Simulation summary

Compound & Symmetry & System & Theory & Remark & Result \\
\hline
Sc3PtSi3 & Pnma & dilute As solute & r2SCAN & it replaces Si & enthalpy of solution at saturation 0.92 eV; volume change 1.5 Å³ per solute atom \\
AgMg2GaS4 & I-42m & neutral Ag vacancy, Ag-rich & r2SCAN & - & formation energy without structural relaxation 1.82 eV \\
stibioclaudetite (AsO3Sb) & - & vanadium on the As site & HSE06 & - & (-1/-2) charge transition level above the VBM 3.72 eV; (-1/-2) charge transition level below the CBM 0.78 eV; (-2/-4) charge transition level above the VBM 3.97 eV; (-2/-4) charge transition level below the CBM 0.53 eV \\
olivine-type Mg2S4Si & - & - & r²SCAN with HSE06 band edges & - & p-type pinning level above the valence band edge 0.18 eV; n-type pinning energy below the conduction band minimum 0.96 eV \\